H interstitial defect in amorphous Ga2O3, EF at the CBM, referenced to ½H2 by hybrid DFT (HSE06) (remark: a learned potential made the glass; the activation energy is too high, to judge by measurements) → standard deviation over samples of the lowest formation energy plus long-range migration barrier (charge +1) 0.08 eV
the reaction Al(CH3)2Cl* → Al(CH3)2* + Cl* on Al-terminated γ-TiAl(110) by r2SCAN+rVV10//rev-vdW-DF2 (remark: the same calculation in rev-vdW-DF2 missed its lab check; the slab's lower magnetic state isn't used; the top lies below the separated reactants or products) → activation barrier from the adsorbed reactant 0.25 eV, energy of the transition state relative to the gas-phase reactant -1.24 eV
CN adsorbed on Si-terminated IrSi(011) (axes b < a < c) by rev-vdW-DF2 → shortest bond from adsorbate C to surface Ir 1.95 Å, shortest bond from adsorbate N to surface Si 1.91 Å, C-N bond length within the adsorbate 1.21 Å
amorphous Al2O3 with 7.2 F per nm², O atom (bonded to H and C; donating an H bond to F) of intact adsorbed HCOOH, coverage 0.90 per nm² by r2SCAN ΔSCF on r2SCAN+rVV10 geometries (remark: not checked against measurements; one small patch, and a learned potential made the glass; the surface is metastable, as it has a lower form) → initial-state part of the O 1s shift (relative to O bonded to H and C in gaseous HCOOH) 1.82 eV
amorphous Si3N4 surface with 4.3 NH2 nm⁻² and 4.3 NH nm⁻², Mo(CO)6 adsorbed on a full inhibitor layer of butyltrihydroxysilane (bound by Si(nBu)(OH)3 + NH2* → SiC4H11O3* + NH3; 3.4 per nm²), 1.16 nm² supercell, gas pressure 10 Pa by transition-state theory on ωB97M-V//r2SCAN+rVV10 (remark: not checked against measurements; one patch of a glass that a learned potential made; the slab has a lower form; with estimated vibrations) → log10 of the equilibrium fractional coverage by the intact molecule, ignoring reactions (250 °C) -8.0
gas-phase reaction ZnMeCl → ZnMe + Cl by r2SCAN-D4//PBE0-D3(BJ) → bond dissociation enthalpy at 298 K 455.0 kJ/mol
H/Ru(0001) (θ = 1 ML, fcc hollows), reaction HfCl4 → HfCl3* + Cl*, supercell area of 1.01 nm² by r2SCAN+rVV10 (remark: not checked against measurements) → reaction energy (from the separated reactants to the adsorbed products, with the surface annealed) -0.26 eV
gas-phase dissociative ionization e⁻ + Mo(NtBu)H → MoH⁺ + NtBu + 2 e⁻ by CCSD(T)//ωB97X-D3(BJ) (remark: not checked against measurements; a large triples correction) → thermochemical threshold energy at 0 K 11.98 eV
CF3COOH adsorbed on hydroxylated monoclinic ZrO2(-111), with 4.5 bridging OH per nm², coverage 0.75 per nm², reacted: split into C2O2F3 (on Zr) and H (on O), 1 O-H bond opened by rev-vdW-DF2//r2SCAN+rVV10 (remark: not checked against measurements; other products may be lower) → reactive adsorption energy from the gas (negative if exothermic) -1.84 eV
bare Ru(0001) versus hydroxylated monoclinic ZrO2(-111), with 4.5 bridging OH per nm², initial uptake of tricarbonyl(trimethylenemethane)ruthenium after the inhibitor acetylacetone (enol) (100 Pa; a layer with a one-molecule gap in each cell wherever it stays), precursor at 10 Pa by transition-state theory on optB88-vdW//r2SCAN+rVV10 (no better than guessing on published processes) (remark: r2SCAN+rVV10 missed its lab check on sticking probabilities; first steps on ideal surfaces, not a film's selectivity; the limits are for a further step that takes 1 s or no time; this approach missed its lab check on selectivity; uptake on Ru(0001) is rough; uptake on ZrO2 may be too low) → lower limit of log10 of the uptake rate on Ru(0001) over that on ZrO2 (150 °C) 14.0, lower limit of log10 of the uptake rate on Ru(0001) over that on ZrO2 (250 °C) 11.7, lower limit of log10 of the uptake rate on Ru(0001) over that on ZrO2 (350 °C) 9.9, upper limit of log10 of the uptake rate on Ru(0001) over that on ZrO2 (150 °C) 18.0, upper limit of log10 of the uptake rate on Ru(0001) over that on ZrO2 (250 °C) 15.8, upper limit of log10 of the uptake rate on Ru(0001) over that on ZrO2 (350 °C) 13.3
gaseous Sb(OMe)2⁺, singlet, cation of: dimethoxoantimony by ωB97X-D3(BJ) → Hirshfeld charge on the Sb atom 0.99 e, least positive Hirshfeld charge on one methoxo ligand 0.00 e, most positive Hirshfeld charge on one methoxo ligand 0.01 e
amorphous InGaZnO4 quenched at 3 K/ps, O atom (bonded to 1 In, 1 Ga and 2 Zn; 3.64 Å from the defect) at interstitial H (charge +1; as a hydroxyl; nearest metals Ga at 2.3 Å, In at 2.5 Å, In at 2.8 Å, In at 3.1 Å and Zn at 3.2 Å) by DFT (r2SCAN) (remark: such values missed their lab check; a learned potential made the glass; the sign means little, as η is near 1) → quadrupole coupling C_Q of ¹⁷O -2.93 MHz, field-gradient asymmetry η 0.97
α-cristobalite SiO2(101) with 4.9 single silanols per nm², gain peak (mostly the antisymmetric deformation of CH3 bonded to N) in the infrared difference spectrum (after less before, reacting groups only, field normal to the surface, 20 cm-1 line width) of the step O-H* + SiMe2(NMe2)2 → O-SiMe2(NMe2)* + HNMe2, 1.6 nm² cell by r2SCAN+rVV10 (remark: not checked against measurements; the product may have lower forms) → infrared intensity gained (per cell, as that of one line of the same height) 8.0 km/mol
hydroxylated monoclinic HfO2(-111), with 2.3 terminal OH and 2.3 bridging OH per nm², F atom (bonded to Mo; F-Mo 1.86 Å) of intact adsorbed MoF6, coverage 0.76 per nm² by r2SCAN ΔSCF on r2SCAN+rVV10 geometries (remark: not checked against measurements; partly dissociated, with a bond stretched by over 18%) → core-level F 1s binding-energy shift (relative to F bonded to Mo in gaseous MoF6) -3.45 eV, initial-state part of the F 1s shift (relative to F bonded to Mo in gaseous MoF6) -1.96 eV, final-state (screening) part of the F 1s shift (relative to F bonded to Mo in gaseous MoF6) -1.49 eV
non-crystalline Ga-Zn oxide of metal composition Ga:Zn = 1:1, O atom (bonded to 2 Ga and 1 Zn; to 2 Ga and 2 Zn without the defect; 2.39 Å from the defect) at interstitial H (charge -1; as a hydroxyl; nearest metals Ga at 2.4 Å, Zn at 2.4 Å, Zn at 2.7 Å, Zn at 3.1 Å and Zn at 3.2 Å) by HSE06 on r2SCAN geometries (remark: such values missed their lab check; a learned potential made the glass; metals trap two of the electrons, and in HSE06 such forms are almost never as stable as charge +1; includes a lasting rearrangement of the glass) → quadrupole coupling C_Q of ¹⁷O -4.15 MHz
tetragonal P42/nmc ZrO2 with Ba substituting 3.12% of the cation sites and charge-compensating vacancies on 1.56% of the O sites, on a (111) polar-phase template at +2% epitaxial strain, in its own energetically favored orientation, one Zr31BaO63 quasirandom configuration by DFT (LDA) (remark: not checked against measurements; the tetragonal cell is distorted, and is tetragonal only on average) → mean optical permittivity 5.48
reactant complex of the gas-phase protolysis Ru(dmpd)2 + HCOOH → Ru(HCOO)(dmpd) + Hdmpd, singlet; Hdmpd: 2,4-dimethyl-1,3-pentadiene, dmpd: 2,4-dimethylpentadienyl by r2SCAN-D4//ωB97X-D3(BJ) (remark: not checked against measurements) → enthalpy at 298 K relative to the separated reactants -34.9 kJ/mol
non-crystalline Ga-Zn oxide of metal composition Ga:Zn = 1:5, Zn atom (neighbours O at 1.93, 1.99, 2.02 and 2.05 Å; nearest metal Zn at 2.96 Å; 2.33 Å from the defect) at interstitial H (charge +1; as a hydroxyl; nearest metals Zn at 2.3 Å, Zn at 2.4 Å, Zn at 2.5 Å, Zn at 2.7 Å and Zn at 2.7 Å) by r2SCAN ΔSCF (remark: not checked against measurements; a learned potential made the glass; includes a lasting rearrangement of the glass; without the cell's charged background, about 0.2 eV higher per unit of positive charge) → core-level Zn 2p binding-energy shift (relative to its element's mean in the defect-free film) 0.33 eV
amorphous indium gallium zinc oxide (In:Ga:Zn = 2:1:2 in atomic ratio) with interstitial fluorine, site where it relaxes to a fluoride ion in charge state -1, d(F–Zn) = 2.03, 2.48 Å, d(F–In) = 2.26 Å, EF = E_CBM, μ_F = ½E(F2) by DD-PBE0 (remark: a learned potential made the glass; not checked against measurements; one site in one model) → formation energy (charge -1) -3.25 eV
H atom loss from gaseous SeHBr to form SeBr by PBE0-D3(BJ)//ωB97X-D3(BJ) (remark: not checked against measurements) → bond dissociation energy at 0 K 2.89 eV
decomposition of adsorbed CH3NH to adsorbed CH3 and adsorbed NH on the Mo(110) surface by r2SCAN+rVV10//rev-vdW-DF2 (remark: the same calculation in rev-vdW-DF2 missed its lab check) → activation barrier from the adsorbed reactant 1.28 eV
hydrogen-terminated silicon (100)-(2×1) with one hydrogen atom at each end of every dimer, band of the rock of CH2 bonded to C and Si (mixed with the rock of CH2 bonded to two C; one mode per cell) at the reacting site after the step Si-H* + Si(nPr)Cl3 → Si-Si(nPr)Cl2* + HCl, simulation cell of 1.2 nm² by DFT-PBEsol (remark: not checked against measurements; the product may have lower forms) → infrared intensity (per cell, field normal to the surface) 15 km/mol
product complex of the gas-phase reaction Hf(CH3)2Cp2 + Si(OH)(OSiH3)3 → Hf(CH3)Cp2(OH) + Si(CH3)(OSiH3)3, singlet; second reactant: a molecular model of a lone silanol; surface modeled: silica by r2SCAN-D4//ωB97X-D3(BJ) (remark: not checked against measurements) → enthalpy at 298 K relative to the separated reactants -86.1 kJ/mol
single W atom adsorbed on Cu(110) by RPBE (remark: the same calculation in r2SCAN+rVV10 missed its lab check on metal adatoms; the adatom is metastable, as it's lower once it enters or rearranges the surface; functionals disagree on its spin) → adsorption energy from the free atom (negative if bound) -3.504 eV
gas-phase dissociative electron attachment e⁻ + Cu(nacnac)(CO) → Cu(CO) + nacnac⁻, nacnac: N,N'-dimethyl-2,4-pentanediiminato by PBE0-D3(BJ)//ωB97X-D3(BJ) (remark: not checked against measurements) → thermochemical threshold energy at 0 K 2.66 eV
dissociation of gaseous RhCl(CO)⁺ into Rh(CO) and Cl⁺ by ωB97M-V//ωB97X-D3(BJ) (remark: not checked against measurements) → dissociation energy at 0 K 7.16 eV
hydrogen abstraction from N2H4* by hfac* yielding NH2NH* and Hhfac* on the (211) face of iridium, Hhfac: hexafluoroacetylacetone (enol), hfac: hexafluoroacetylacetonate by rev-vdW-DF2 (remark: not checked against measurements) → reaction energy (each species adsorbed separately) -0.12 eV
appearance of H⁺ from gaseous PHBr under electron impact (co-products: PBr + 2 e⁻) by r2SCAN-D4//ωB97X-D3(BJ) (remark: not checked against measurements) → thermochemical threshold energy at 0 K 16.60 eV
gaseous TeMe(SiH3)⁻, doublet, in loosely held pieces, anion of: methyl(silyl)tellurium by ωB97X-D3(BJ) → Hirshfeld charge on the Te atom -0.61 e, Hirshfeld spin population on the Te atom 0.09
wurtzite ZnO with Li on 4.17% of the cation sites and B on 4.17% of the cation sites, stress-free, one quasi-random Zn44Li2B2O48 cell by r2SCAN+rVV10 → effective coordination number of Zn 3.9, mean bond length of Zn 1.963 Å, effective coordination number of Li 3.9, mean bond length of Li 1.946 Å, effective coordination number of B 4.0, mean bond length of B 1.518 Å
the gas-phase dissociative ionization e⁻ + BEtCl → BCl⁺ + C2H5 + 2 e⁻ by PBE0-D3(BJ)//ωB97X-D3(BJ) (remark: not checked against measurements) → thermochemical threshold energy at 0 K 12.56 eV
AlN(10-10), with one OH on each top Al and one H on each top N, after replacing 1.1 OH per nm² by F, cell area 0.93 nm² by r2SCAN+rVV10 (remark: the starting surface has a lower form) → number of broken back bonds in the cell 0.0